Relaxed structures from a DFT study of F2 adsorbed on fluorinated rutile TiO2(110), with 5.2 terminal F and 5.2 bridging F per nm²

They can include metastable forms and reference structures, such as a clean host or a free molecule. Learned potentials proposed many of the starting structures, and made any amorphous part.

A slab (F14H12O72Ti36), relaxed in r2SCAN+rVV10 with the first 54 atoms held:
134
Lattice="10.9719 0 0 3.3121 10.4601 0 0 0 28" pbc="T T F"
H 0.694 0.504 5
H 3.074 2.247 5
H 5.455 3.991 5
H 7.835 5.734 5
H 10.216 7.477 5
H 12.597 9.221 5
H 6.2 1.511 5.433
O 2.484 1.582 5.391
O 4.865 3.325 5.391
H 8.581 3.255 5.433
H 10.962 4.998 5.433
O 7.245 5.068 5.391
H 2.371 6.741 5.433
O 9.626 6.812 5.391
H 4.751 8.485 5.433
O 12.007 8.555 5.391
H 7.132 10.228 5.433
O 3.415 10.299 5.391
O 6.676 0.872 6.001
O 9.057 2.615 6.001
O 11.438 4.358 6.001
O 2.846 6.102 6.001
O 5.227 7.845 6.001
O 7.608 9.588 6.001
Ti 0 0 7.27
Ti 5.486 0 7.27
O 9.032 0.152 7.27
O 4.321 1.591 7.27
Ti 2.381 1.743 7.27
Ti 7.867 1.743 7.27
O 11.413 1.895 7.27
O 6.701 3.335 7.27
Ti 4.761 3.487 7.27
Ti 10.247 3.487 7.27
O 2.821 3.639 7.27
O 9.082 5.078 7.27
Ti 1.656 5.23 7.27
Ti 7.142 5.23 7.27
O 5.202 5.382 7.27
O 11.463 6.821 7.27
Ti 4.037 6.973 7.27
Ti 9.523 6.973 7.27
O 7.583 7.125 7.27
O 2.871 8.565 7.27
Ti 6.417 8.717 7.27
Ti 11.903 8.717 7.27
O 9.963 8.869 7.27
O 5.252 10.308 7.27
O 6.676 0.872 8.538
O 9.057 2.615 8.538
O 11.438 4.358 8.538
O 2.846 6.102 8.538
O 5.227 7.845 8.538
O 7.608 9.588 8.538
O 2.405 1.735 9.28
O 4.785 3.478 9.279
O 7.166 5.221 9.28
O 9.547 6.965 9.279
O 11.928 8.709 9.28
O 3.336 10.452 9.28
O 8.618 0.723 10.53
Ti 6.678 0.852 10.497
O 4.759 0.998 10.543
O 10.999 2.467 10.531
Ti 9.059 2.595 10.498
O 7.141 2.742 10.542
O 2.408 4.21 10.531
Ti 11.439 4.339 10.498
O 9.521 4.485 10.543
O 4.789 5.953 10.531
Ti 2.848 6.083 10.497
O 11.902 6.228 10.542
O 7.169 7.696 10.53
Ti 5.23 7.826 10.499
O 3.311 7.972 10.543
O 9.55 9.44 10.531
Ti 7.609 9.569 10.498
O 5.691 9.715 10.541
Ti 1.157 0.825 10.571
Ti 3.537 2.569 10.574
Ti 5.919 4.312 10.572
Ti 8.299 6.055 10.574
Ti 10.679 7.799 10.572
Ti 13.061 9.542 10.574
O 2.394 1.738 11.821
O 4.775 3.48 11.82
O 7.155 5.225 11.821
O 9.536 6.968 11.821
O 11.918 8.71 11.821
O 3.326 10.455 11.821
O 6.692 0.863 12.52
O 9.071 2.604 12.521
O 11.452 4.348 12.521
O 2.859 6.09 12.52
O 5.243 7.837 12.521
O 7.619 9.575 12.521
Ti 5.45 0.058 13.707
Ti 7.83 1.801 13.714
Ti 10.211 3.544 13.711
Ti 12.592 5.286 13.714
Ti 4 7.031 13.708
Ti 6.382 8.773 13.72
O 9.027 0.17 13.803
O 4.353 1.555 13.773
O 11.408 1.913 13.799
O 6.736 3.3 13.774
O 2.816 3.657 13.803
O 9.116 5.043 13.774
O 5.197 5.399 13.799
O 11.496 6.785 13.774
O 7.578 7.144 13.803
O 2.907 8.531 13.774
O 9.96 8.887 13.799
O 5.287 10.272 13.78
Ti 10.944 0.046 13.902
Ti 2.352 1.788 13.902
Ti 4.733 3.533 13.902
Ti 7.114 5.276 13.903
Ti 9.495 7.02 13.903
Ti 11.875 8.762 13.902
F 6.686 0.866 15.018
F 9.069 2.61 15.02
F 11.448 4.352 15.02
F 2.858 6.097 15.018
F 5.237 7.828 15.016
F 7.629 9.583 15.016
F 2.413 1.704 15.656
F 4.805 3.44 15.653
F 7.182 5.187 15.655
F 9.563 6.931 15.655
F 11.945 8.67 15.654
F 3.35 10.426 15.656
F 5.674 9.729 17.106
F 6.485 8.668 17.524

A slab (F14H12O72Ti36), relaxed in r2SCAN+rVV10 with the first 54 atoms held:
134
Lattice="10.9719 0 0 3.3121 10.4601 0 0 0 28" pbc="T T F"
H 0.694 0.504 5
H 3.074 2.247 5
H 5.455 3.991 5
H 7.835 5.734 5
H 10.216 7.477 5
H 12.597 9.221 5
H 6.2 1.511 5.433
O 2.484 1.582 5.391
O 4.865 3.325 5.391
H 8.581 3.255 5.433
H 10.962 4.998 5.433
O 7.245 5.068 5.391
H 2.371 6.741 5.433
O 9.626 6.812 5.391
H 4.751 8.485 5.433
O 12.007 8.555 5.391
H 7.132 10.228 5.433
O 3.415 10.299 5.391
O 6.676 0.872 6.001
O 9.057 2.615 6.001
O 11.438 4.358 6.001
O 2.846 6.102 6.001
O 5.227 7.845 6.001
O 7.608 9.588 6.001
Ti 0 0 7.27
Ti 5.486 0 7.27
O 9.032 0.152 7.27
O 4.321 1.591 7.27
Ti 2.381 1.743 7.27
Ti 7.867 1.743 7.27
O 11.413 1.895 7.27
O 6.701 3.335 7.27
Ti 4.761 3.487 7.27
Ti 10.247 3.487 7.27
O 2.821 3.639 7.27
O 9.082 5.078 7.27
Ti 1.656 5.23 7.27
Ti 7.142 5.23 7.27
O 5.202 5.382 7.27
O 11.463 6.821 7.27
Ti 4.037 6.973 7.27
Ti 9.523 6.973 7.27
O 7.583 7.125 7.27
O 2.871 8.565 7.27
Ti 6.417 8.717 7.27
Ti 11.903 8.717 7.27
O 9.963 8.869 7.27
O 5.252 10.308 7.27
O 6.676 0.872 8.538
O 9.057 2.615 8.538
O 11.438 4.358 8.538
O 2.846 6.102 8.538
O 5.227 7.845 8.538
O 7.608 9.588 8.538
O 2.405 1.734 9.28
O 4.786 3.477 9.28
O 7.167 5.221 9.28
O 9.548 6.964 9.28
O 11.928 8.708 9.28
O 3.337 10.451 9.28
O 8.619 0.723 10.53
Ti 6.678 0.852 10.498
O 4.76 0.998 10.544
O 11 2.466 10.529
Ti 9.06 2.595 10.499
O 7.141 2.741 10.545
O 2.408 4.21 10.53
Ti 11.44 4.338 10.499
O 9.522 4.485 10.543
O 4.789 5.953 10.529
Ti 2.849 6.082 10.498
O 11.902 6.228 10.545
O 7.17 7.696 10.53
Ti 5.229 7.825 10.499
O 3.311 7.972 10.544
O 9.55 9.439 10.529
Ti 7.61 9.569 10.498
O 5.692 9.715 10.544
Ti 1.158 0.825 10.573
Ti 3.539 2.569 10.572
Ti 5.919 4.312 10.575
Ti 8.3 6.055 10.571
Ti 10.68 7.799 10.574
Ti 13.061 9.542 10.571
O 2.393 1.739 11.822
O 4.773 3.482 11.821
O 7.155 5.225 11.821
O 9.535 6.968 11.821
O 11.916 8.713 11.821
O 3.325 10.456 11.822
O 6.693 0.855 12.52
O 9.076 2.602 12.521
O 11.453 4.342 12.521
O 2.866 6.088 12.52
O 5.244 7.829 12.521
O 7.626 9.573 12.521
Ti 5.451 0.055 13.714
Ti 7.831 1.799 13.708
Ti 10.212 3.542 13.719
Ti 12.592 5.286 13.707
Ti 4.002 7.029 13.714
Ti 6.382 8.773 13.711
O 9.03 0.168 13.807
O 4.357 1.554 13.77
O 11.409 1.911 13.812
O 6.736 3.297 13.767
O 2.817 3.653 13.807
O 9.118 5.04 13.771
O 5.199 5.398 13.808
O 11.499 6.785 13.767
O 7.58 7.14 13.807
O 2.907 8.527 13.77
O 9.96 8.884 13.808
O 5.288 10.27 13.766
Ti 10.945 0.044 13.901
Ti 2.354 1.788 13.901
Ti 4.735 3.53 13.903
Ti 7.116 5.274 13.903
Ti 9.496 7.017 13.903
Ti 11.877 8.76 13.902
F 6.688 0.867 15.018
F 9.06 2.61 15.017
F 11.451 4.362 15.016
F 2.857 6.096 15.018
F 5.238 7.84 15.019
F 7.618 9.583 15.019
F 2.432 1.678 15.653
F 4.81 3.432 15.654
F 7.193 5.172 15.654
F 9.574 6.916 15.654
F 11.952 8.662 15.653
F 3.37 10.399 15.653
F 11.076 2.391 17.071
F 10.276 3.449 17.518

A slab (F14H12O72Ti36), relaxed in r2SCAN+rVV10 with the first 54 atoms held:
134
Lattice="10.9719 0 0 3.3121 10.4601 0 0 0 28" pbc="T T F"
H 0.694 0.504 5
H 3.074 2.247 5
H 5.455 3.991 5
H 7.835 5.734 5
H 10.216 7.477 5
H 12.597 9.221 5
H 6.2 1.511 5.433
O 2.484 1.582 5.391
O 4.865 3.325 5.391
H 8.581 3.255 5.433
H 10.962 4.998 5.433
O 7.245 5.068 5.391
H 2.371 6.741 5.433
O 9.626 6.812 5.391
H 4.751 8.485 5.433
O 12.007 8.555 5.391
H 7.132 10.228 5.433
O 3.415 10.299 5.391
O 6.676 0.872 6.001
O 9.057 2.615 6.001
O 11.438 4.358 6.001
O 2.846 6.102 6.001
O 5.227 7.845 6.001
O 7.608 9.588 6.001
Ti 0 0 7.27
Ti 5.486 0 7.27
O 9.032 0.152 7.27
O 4.321 1.591 7.27
Ti 2.381 1.743 7.27
Ti 7.867 1.743 7.27
O 11.413 1.895 7.27
O 6.701 3.335 7.27
Ti 4.761 3.487 7.27
Ti 10.247 3.487 7.27
O 2.821 3.639 7.27
O 9.082 5.078 7.27
Ti 1.656 5.23 7.27
Ti 7.142 5.23 7.27
O 5.202 5.382 7.27
O 11.463 6.821 7.27
Ti 4.037 6.973 7.27
Ti 9.523 6.973 7.27
O 7.583 7.125 7.27
O 2.871 8.565 7.27
Ti 6.417 8.717 7.27
Ti 11.903 8.717 7.27
O 9.963 8.869 7.27
O 5.252 10.308 7.27
O 6.676 0.872 8.538
O 9.057 2.615 8.538
O 11.438 4.358 8.538
O 2.846 6.102 8.538
O 5.227 7.845 8.538
O 7.608 9.588 8.538
O 2.406 1.734 9.28
O 4.786 3.478 9.28
O 7.166 5.221 9.279
O 9.547 6.964 9.279
O 11.928 8.708 9.279
O 3.337 10.451 9.28
O 8.619 0.723 10.53
Ti 6.678 0.852 10.498
O 4.76 0.998 10.544
O 10.999 2.466 10.529
Ti 9.059 2.595 10.499
O 7.141 2.741 10.544
O 2.408 4.21 10.53
Ti 11.439 4.338 10.499
O 9.521 4.485 10.543
O 4.789 5.953 10.529
Ti 2.848 6.082 10.498
O 11.902 6.228 10.545
O 7.17 7.696 10.53
Ti 5.229 7.825 10.499
O 3.311 7.972 10.543
O 9.55 9.44 10.529
Ti 7.609 9.568 10.498
O 5.692 9.715 10.544
Ti 1.157 0.825 10.574
Ti 3.538 2.568 10.572
Ti 5.919 4.312 10.573
Ti 8.3 6.055 10.572
Ti 10.68 7.799 10.574
Ti 13.061 9.542 10.572
O 2.392 1.739 11.822
O 4.774 3.481 11.82
O 7.155 5.225 11.821
O 9.535 6.968 11.821
O 11.915 8.713 11.82
O 3.326 10.454 11.822
O 6.692 0.856 12.52
O 9.077 2.602 12.522
O 11.452 4.341 12.522
O 2.865 6.087 12.519
O 5.244 7.831 12.521
O 7.625 9.574 12.521
Ti 5.451 0.055 13.714
Ti 7.831 1.799 13.709
Ti 10.212 3.542 13.721
Ti 12.593 5.285 13.707
Ti 4 7.03 13.713
Ti 6.383 8.771 13.712
O 9.029 0.169 13.807
O 4.356 1.554 13.771
O 11.407 1.909 13.815
O 6.736 3.297 13.768
O 2.817 3.655 13.803
O 9.118 5.041 13.773
O 5.199 5.398 13.806
O 11.498 6.784 13.768
O 7.579 7.141 13.806
O 2.905 8.524 13.765
O 9.959 8.885 13.806
O 5.29 10.273 13.77
Ti 10.946 0.044 13.903
Ti 2.354 1.786 13.901
Ti 4.734 3.531 13.902
Ti 7.114 5.274 13.902
Ti 9.496 7.017 13.903
Ti 11.876 8.76 13.902
F 6.687 0.867 15.018
F 9.059 2.612 15.018
F 11.452 4.358 15.019
F 2.857 6.095 15.017
F 5.237 7.84 15.019
F 7.619 9.582 15.02
F 2.431 1.7 15.655
F 4.808 3.434 15.653
F 7.189 5.176 15.653
F 9.57 6.921 15.654
F 11.951 8.663 15.653
F 3.365 10.376 15.651
F 11.117 2.38 17.093
F 9.94 1.909 17.681

A slab (F14H12O72Ti36), relaxed in r2SCAN+rVV10 with the first 54 atoms held:
134
Lattice="10.9719 0 0 3.3121 10.4601 0 0 0 28" pbc="T T F"
H 0.694 0.504 5
H 3.074 2.247 5
H 5.455 3.991 5
H 7.835 5.734 5
H 10.216 7.477 5
H 12.597 9.221 5
H 6.2 1.511 5.433
O 2.484 1.582 5.391
O 4.865 3.325 5.391
H 8.581 3.255 5.433
H 10.962 4.998 5.433
O 7.245 5.068 5.391
H 2.371 6.741 5.433
O 9.626 6.812 5.391
H 4.751 8.485 5.433
O 12.007 8.555 5.391
H 7.132 10.228 5.433
O 3.415 10.299 5.391
O 6.676 0.872 6.001
O 9.057 2.615 6.001
O 11.438 4.358 6.001
O 2.846 6.102 6.001
O 5.227 7.845 6.001
O 7.608 9.588 6.001
Ti 0 0 7.27
Ti 5.486 0 7.27
O 9.032 0.152 7.27
O 4.321 1.591 7.27
Ti 2.381 1.743 7.27
Ti 7.867 1.743 7.27
O 11.413 1.895 7.27
O 6.701 3.335 7.27
Ti 4.761 3.487 7.27
Ti 10.247 3.487 7.27
O 2.821 3.639 7.27
O 9.082 5.078 7.27
Ti 1.656 5.23 7.27
Ti 7.142 5.23 7.27
O 5.202 5.382 7.27
O 11.463 6.821 7.27
Ti 4.037 6.973 7.27
Ti 9.523 6.973 7.27
O 7.583 7.125 7.27
O 2.871 8.565 7.27
Ti 6.417 8.717 7.27
Ti 11.903 8.717 7.27
O 9.963 8.869 7.27
O 5.252 10.308 7.27
O 6.676 0.872 8.538
O 9.057 2.615 8.538
O 11.438 4.358 8.538
O 2.846 6.102 8.538
O 5.227 7.845 8.538
O 7.608 9.588 8.538
O 2.403 1.722 9.272
O 4.792 3.473 9.265
O 7.165 5.22 9.263
O 9.543 6.962 9.263
O 11.926 8.696 9.265
O 3.345 10.446 9.272
O 8.623 0.698 10.475
O 4.756 1.003 10.537
O 11.012 2.455 10.518
O 7.114 2.746 10.505
O 2.436 4.202 10.476
Ti 5.925 4.295 10.547
O 9.516 4.499 10.523
O 4.809 5.947 10.505
Ti 8.353 6.093 10.461
O 11.911 6.26 10.505
O 7.183 7.683 10.51
Ti 5.238 7.828 10.549
Ti 10.799 7.865 10.547
O 3.313 7.981 10.537
O 9.556 9.422 10.505
Ti 7.632 9.581 10.549
O 5.691 9.721 10.543
Ti 1.212 0.86 10.563
Ti 6.704 0.859 10.567
Ti 3.558 2.59 10.612
Ti 9.083 2.612 10.602
Ti 11.444 4.342 10.603
Ti 2.862 6.08 10.567
Ti 13.138 9.606 10.612
O 2.397 1.744 11.814
O 4.755 3.508 11.802
O 7.173 5.225 11.804
O 9.534 6.954 11.804
O 11.902 8.741 11.802
O 3.323 10.457 11.814
O 8.982 2.518 12.425
O 11.564 4.41 12.426
O 6.722 0.842 12.497
O 2.873 6.058 12.497
O 5.254 7.805 12.5
O 7.65 9.56 12.5
Ti 5.507 0.103 13.739
O 4.391 1.561 13.748
O 6.692 3.296 13.7
Ti 7.186 5.215 13.699
O 11.516 6.829 13.698
Ti 9.537 6.941 13.699
Ti 3.945 6.992 13.74
O 2.893 8.498 13.748
Ti 6.415 8.734 13.725
Ti 8.032 1.862 13.768
Ti 12.477 5.118 13.768
O 7.584 7.138 13.828
O 5.316 10.236 13.767
O 9.033 0.182 13.862
O 11.486 1.811 13.878
O 2.806 3.658 13.863
O 9.071 5.109 13.875
O 5.226 5.391 13.865
O 9.962 8.859 13.864
Ti 10.985 0.071 13.968
Ti 2.324 1.762 13.968
Ti 4.781 3.537 13.974
Ti 11.865 8.723 13.974
F 6.694 0.884 15.012
F 2.842 6.099 15.012
F 5.232 7.836 15.003
F 7.628 9.591 15.002
F 8.825 2.784 15.168
F 11.36 4.643 15.172
F 2.531 1.627 15.703
F 4.835 3.4 15.714
F 7.415 4.899 15.654
F 9.771 6.627 15.651
F 11.978 8.63 15.714
F 3.391 10.292 15.703
Ti 9.352 4.726 16.035
F 10.216 3.538 16.98
F 8.834 5.443 17.537
